Calculated properties

According to r2SCAN+rVV10//rev-vdW-DF2, the reaction AlH3(N(CH3)3)* → AlH2(N(CH3)3)* + H* on Al-terminated θ-CuAl2(001) precovered with 21.9 Cu per nm² (1.46 nm² cell) (remark: the same calculation in rev-vdW-DF2 missed its lab check on clean surfaces' barriers; the surface itself rearranges; the layer rearranges into a lower form than its reference; an adsorbed state may be short-lived; it may split as it lands; the layer has a lower arrangement that the search missed; counts from the reactant's rearranged layer; the layer is metastable) has an activation barrier from the adsorbed reactant of 0.02 eV.
According to RPBE//rev-vdW-DF2, Ir(acac)(CO)2_ad → Ir(CH3C(O)CC(CH3)O)(CO)2_ad + H_ad on iridium (111) bearing 5.6 preadsorbed NH per nm² (1.61 nm² cell, acac: acetylacetonate) (remark: the layer has a lower arrangement that the search missed; the barrier may be far too high, as the path may not begin at the reactant's lowest pose; the layer rearranges into a higher form than its reference, and a lower one may exist; the search may have missed a lower arrangement of the layer) has an activation barrier from the adsorbed reactant of 1.87 eV and an energy of the transition state relative to the gas-phase reactant of 1.78 eV.